Simulation summary

UNi$_{2}$Si$_{2}$ [#139] by PBE -> largest atomic moment 1.71 μB, magnetisation 0.00 T, size of the spin polarisation at Fermi level 0.0 %, lead of parallel spins over the best other order -57 meV per magnetic atom